Computed values

When the band of the C-C stretch of CH3 bonded to C (mixed with the rock of CH3 bonded to C; the highest in wavenumber of 4 such; 2 modes per cell) at the reacting site after the step SiH3(NiPr2) → SiH3* + NiPr2* on bare Ru(0001) surface (1.0 nm² cell) is calculated with r2SCAN+rVV10 (remark: not checked against measurements; the product may have lower forms), the IR intensity per cell with the field normal to the surface is 2.4 km/mol.

We ran r2SCAN+rVV10 on the band of the rock of CH3 bonded to Si (the 3rd highest in wavenumber of 4 such; one mode per cell) at the reacting site after the step O-H* + SiMe3Cl → O-SiMe2Cl* + CH4 on α-cristobalite SiO2(101) with 4.9 single silanols per nm² (1.6 nm² cell) (remark: not checked against measurements; the product may have lower forms) and found that its IR intensity per cell with the field normal to the surface is 0.2 km/mol.

When the band of the Si-H stretch of SiH3 bonded to Si (the lower in wavenumber of 2 such; 2 modes per cell) at the reacting site after the step SiH3CH3(g) → SiH3* + CH3* (at two bonded surface atoms (bare Si and bare Si)) on otherwise H-covered Si(110) (1.3 nm² cell) is calculated with GGA-PBEsol (remark: not checked against measurements; the product may have lower forms; rough, from few k-points), the integrated IR absorption intensity per cell, summed over both in-plane polarisations is 140 km/mol.

We ran rev-vdW-DF2 on the band of the antisymmetric C-H stretch of CH3 bonded to C (3 modes per cell) at the reacting site after the step O-H* + GaEt3 → O-GaEt2* + C2H6 on hydroxylated (-111) surface of monoclinic HfO2 with 2.3 terminal OH/nm² and 2.3 bridging OH/nm² (1.3 nm² cell) (remark: not checked against measurements; the product may have lower forms) and found that its IR intensity per cell with the field normal to the surface is 41 km/mol.

We ran GGA-PBEsol on the band of the antisymmetric Al-O stretch of O bonded to three Al (one mode per cell) at the reacting site after the step O-SiMe3* + Al2Me6 → O-Al2Me5* + SiMe4 (earlier: SiMe3(NMe2) binds at O-H and loses NMe2 as HNMe2) on hydroxylated α-Al2O3(0001) with a bridging OH density of 15.3 nm⁻² (1.4 nm² cell) (remark: not checked against measurements; the product may have lower forms; rough, from few k-points) and found that its integrated IR absorption intensity per cell, summed over both in-plane polarisations is 320 km/mol.

When the band of the bend of OH bonded to two Zn (mixed with the bend of OH bonded to Ga and In; the lower in wavenumber of 2 such; one mode per cell) at the reacting site before the step O-H* + O-AlMe2* → (O)2AlMe* + CH4 (earlier: AlMe3 monomer binds at O-H and loses Me as CH4) on a-InGaZnO4 with 6.9 surface OH sites per nm² (1.2 nm² cell) is calculated with rev-vdW-DF2 (remark: not checked against measurements; one small patch, and a learned potential made the glass), the IR intensity per cell with the field normal to the surface is 0.0 km/mol.

We ran rev-vdW-DF2 on the band of the C-C stretch of CH3 bonded to C (mixed with the N-C stretch of CH3 bonded to N; the 2nd highest in wavenumber of 3 such; 2 modes per cell) at the reacting site after the step Hf(NEtMe)4 → Hf(NEtMe)3* + NEtMe* on bare β-Si3N4(0001) (1.5 nm² cell) (remark: not checked against measurements; the product may have lower forms) and found that its IR intensity per cell with the field normal to the surface is 16 km/mol.